Computed values

rev-vdW-DF2 gives VBr3 (R-3) a theoretical energy band gap of 0.00 eV.
GGA-PBE predicts that the neutral zirconium vacancy in HfZrCN (R3m) (periodic cell with 28 atoms) has an average nearest-neighbor outward relaxation at the defect site of 0.111 angstrom and a largest displacement of a host atom of 0.130 angstrom.
GGA-PBEsol gives a zirconium-on-titanium substitution (site 1 of 2) in ordered Hf0.4Ti0.6N (R-3m) (x_Zr = 16.7%) an a-axis length of 3.096 angstrom, a lattice constant c of 37.63 angstrom, an average bond length at the dopant site (6 nearest neighbors) of 2.277 angstrom and a change in cell volume per atom of 2.421 %.
HSE06@PBE gives the (10-10) surface of 4H-ZnS (P63mc) (10.0 Å film) an ionization potential (IP) of 6.68 eV. When ZnS (phase not stated) is measured, the ionisation energy is 7.5 eV.
GGA-PBEsol predicts that a niobium-on-zirconium substitution in ordered Hf0.5Zr0.5 (P-6m2) (doped at 1 in 18, biaxially strained by -3% in the (0001) plane) has a substitution energy of 0.44 eV.
GGA-PBEsol gives Pt5NiSi3 (Amm2) a Debye temperature (elastic) of 249.6 K.
RPBE gives the (110) surface of monoclinic CoGe (C2/m) (7.1 Å film) a work function φ of 4.44 eV.
r²SCAN gives a bismuth-on-hafnium substitution (5-fold site) in Hf4N3 (I4/mmm) (x_Bi = 25%) a DOS within ~0.4 eV of E_F of 0.381 states/eV per atom.